crystal, symmetry, case, theory, remark, result
KNaPt₄Se₃S₃, "Cm, No. 8", "+1.6% biaxial strain in (001), no Poisson relaxation", HSE06@PBE, -, calculated minimum direct band gap 1.672 eV
InAl₂Sb₃, "P3m1, No. 156", +1% [0001] uniaxial strain, GW (G₀W₀@PBE), "doubtful: the step to a band edge, which was taken from another method's bands, may not hold here", calculated VBM–CBM gap 1.1 eV
Zr₂GeO₆, "Immm, No. 71", -, DFT-PBE, -, formation energy from the elements -2.6 eV per atom
Hg₃In₂S₆, "P3m1, No. 156", "+3% uniaxial deformation along [112̄0], cell otherwise fixed", vdW-DF2, -, strain-induced change in total energy 4.472 meV per atom; uniaxial normal stress (compression negative) 1.629 GPa
ZrHfCN, "Cm, No. 8", -, rev-vdW-DF2, doubtful: it includes the strain energy of another functional's geometry, formation energy from the elements -1.5 eV per atom
Hf₂ZrTi₂N₅, "Cm, No. 8", +1.2% (010) biaxial strain, DFT-PBE, -, DOS near E_F (about ±0.2 eV) 0.408 states/eV per atom; direction-averaged in-plane stress σ_ip (positive for tension) 6.407 GPa
ordered W₀.₂₅Mo₀.₇₅S₂, "Pmm2, No. 25", +0.8% (001) biaxial strain, GFN1-xTB (tight binding), doubtful: it relaxed to a cell whose proportions differ from the given one's by over 8%, electron band mass 0.82 mₑ
ordered MgS₀.₈₇₅Se₀.₁₂₅, "P3m1, No. 156", -1% [0001] uniaxial strain, DFT (r2SCAN), -, electron band mass 0.27 mₑ